According to r2SCAN+rVV10, BaCuCrTe3 (#11) (at a temperature of 300 K) has a frequency at 50% cumulative lattice thermal conductivity for 100 nm grains of 42 cm⁻¹ and a frequency at 90% cumulative lattice thermal conductivity for 100 nm grains of 93 cm⁻¹.